* zinc-blende BP (F-43m), Cu substituting for B, 1 in 27: GGA-PBEsol (remark: doubtful) total magnetic moment per cell 0.222 Bohr magnetons, largest single-site spin moment (m_max) 0.031 Bohr magnetons
* L12 FePd3: HSE DOS near E_F (about ±0.2 eV) 0.336 states/eV per atom, DOS spin polarization near E_F -41.24 %, largest single-site spin moment (m_max) 3.841 Bohr magnetons; vs expt.: ordered moment 2.72 μB (Cu3Au type, for Fe, ordered state)